PBEsol gives Al2 Ba2 Ge1 Si1 (Imm2, No. 44) a logarithmically averaged phonon energy ħω_log of 9.1 meV, a λ_L (clean limit) of 82 nm, a clean-limit coherence length of 50 nm, a spread of SC gap Δ(k) over the FS of 33 % and a λ_ep⟨(ħω)²⟩ of 162 meV².
r²SCAN predicts that B2 K2 O6 Sn1 (R3̄m, No. 166) has a formation enthalpy of -2.3 eV/atom.
PBEsol with the coupling to phonons predicts that Sc2TiN3 (P-3m1) has a γ of 4.03 mJ/(mol K²).
phonons alone in PBEsol, at 300 K predicts that Ga3 Ni2 (P3̄m1, No. 164) has an electronic mean free path ℓ at T = 300 K of 19.0 nm.
r²SCAN predicts that Sc2 Si1 Tc1 (Fm3̄m, No. 225) has a mean atomic volume of 17 Å3/atom.
r²SCAN+D4 gives mercuric fluoride (P4̄2₁m, No. 113) a ρ of 9.43 g/cm^3 and a signed distance to the hull of all other phases (positive above) of 17 meV/atom.
r²SCAN gives Li4 Mg13 P4 Sr3 (P4/nmm, No. 129) an integrated solar absorptance A_sol of an optically flat surface of 26 %, a localized surface plasmon resonance quality factor −ε_1/ε_2 at 532 nm of 1.42, a reflectance at 532 nm of 69 %, a daylight transmittance at a film thickness of 10 nm of 52 %, a ΔR between polarizations at 532 nm of 2 points and an ω_p,mid/ω_p,max (principal values) of 1.
r²SCAN predicts that H2 Na2 Pd1 (I4/mmm, No. 139) has a degree of current spin polarization (negative when minority-spin dominated) of 0.0 %.
at 0 K, r²SCAN predicts that trigonal lithium potassium sulfate has a largest clamped electro-optic coefficient of 1.35 pm/V, a highest ratio of constant-strain n³r to relative permittivity along the field of 0.84 pm/V and a clamped n³r along the optimal direction of 4.4 pm/V.
r²SCAN+rVV10 with independent particles and HSE06's gap, at 589 nm gives H2 O1 Rb2 (Cm, No. 8) (gap: HSE06, wavelength: 589, thickness: 500) a refractive index n at 589 nm (below the direct band gap) of 1.65 and a double refraction at 589 nm (if that is longer than the direct-gap wavelength) of 0.038.
r²SCAN+rVV10, from the optical spectrum gives Ga1 Y1 (Cmcm, No. 63) a free-carrier plasma energy of 3.26 eV.
r²SCAN gives Ga8 Ni7 (Pm3̄m, No. 221) a mean atomic volume of 12 Å3/atom.
r²SCAN+rVV10 gives SiI2 (P21/m) a theoretical bandgap energy of 1.2 eV.
r²SCAN predicts that Hf2N2S (Immm) has an electronic part of the relative permittivity (ε_el) of 7.09, a lowest Γ-point optical vibrational wavenumber of 103 cm-1, a highest Γ-point phonon frequency including LO–TO splitting of 725 cm-1 and a mean infrared-active phonon frequency of 211 cm-1.
r²SCAN+D4, from the Fermi surface gives RhTe3 (Pnma) a ⟨ω_p⟩ of 2.65 eV.
G0W0 from r²SCAN, before the exciton predicts that KYO2 (P63/mmc) has a theoretical fundamental gap from G0W0 without electron–hole interaction of 6.46 eV.
r²SCAN+rVV10 gives C1 I5 Y4 (C2/m, No. 12) a transparency bandwidth above the lowest plasmon energy of 0.00 eV, a width of the spectral range with hyperbolic behavior of 0.48 eV, a chroma C* of 11, a color coordinate L* of 54, an a* (redness/greenness) of 6 and a colour coordinate b* of 10.
HSE06 predicts that GaTeCl (Pmn21) has a theoretical bandgap energy of 3.1 eV.
r²SCAN gives La1 Sb3 Th2 (P3̄m1, No. 164) a magnetic moment of 0.0 Bohr magnetons per atom.
r²SCAN+rVV10 gives Pr5 Pt7 Sr2 (Cmcm, No. 63) (remark: 4f moments left out) a magnetic moment of 0.0 Bohr magnetons per atom.
r²SCAN gives RhZn (Pm-3m) a magnetic moment of 0.0 Bohr magnetons per atom.
G0W0 from r²SCAN (with r²SCAN's spin-orbit coupling added) gives KIO3 (Pna21) a theoretical minimum direct band gap (G0W0+SOC) of 5.00 eV and a smallest vertical gap minus band gap by single-shot GW including spin-orbit effects of 0.00 eV.
r²SCAN predicts that CsZrO(BO3) (P-62m) has a ρ of 4.72 g/cm^3, a signed distance to the hull of all other phases (positive above) of 42 meV/atom and an E_coh per atom of 6.37 eV/atom.
r²SCAN gives cubic LiRhO₂ a mean atomic volume of 10 Å3/atom.
HSE06 gives Ce1 O4 Ti1 (P4/nbm, No. 125) a theoretical smallest valence-to-conduction band separation at the same k-point of 3.16 eV.
HSE06 predicts that Au1 Br1 Se1 (P2₁/c, No. 14) has a theoretical smallest valence-to-conduction band separation at the same k-point of 1.58 eV.
r²SCAN predicts that H2 Rh6 Th1 Y1 (Fm3̄m, No. 225) has a magnetic moment of 0.0 Bohr magnetons per atom.
r²SCAN, of the electrons alone, at long wavelengths gives Cu1 K1 S2 Te1 Th1 (Cmcm, No. 63) a n_max − n_min of 0.612.
r²SCAN predicts that C3 Li2 N6 Th1 (R3̄c, No. 167) has a formation enthalpy of -0.7 eV/atom.
HSE06 gives gallium antimonate (I4₁md, No. 109) a theoretical bandgap energy of 2.9 eV.
r²SCAN predicts that Al2 Ga1 Zr1 (I4/mmm, No. 139) has a magnetic moment of 0.0 Bohr magnetons per atom.
r²SCAN+rVV10 predicts that Ba1 Cl8 Pb3 (Pm, No. 6) has a mean atomic volume of 27 Å3/atom.